Calculations on the second intermediate in the aqueous cleavage of the Hf-O bond of Hf(OH)3-OTi(OH)3 (a cluster model of doped or mixed HfO2) by HCl (3 further explicit waters, etchant at 1 mol/L, its parts already together, a path on which the metal first binds the new group; at this point: with the bond whole and a new group other than water on the metal) with B3LYP-D4/C-PCM yield an angle subtended at the central atom by the added group and the leaving group of 80 °.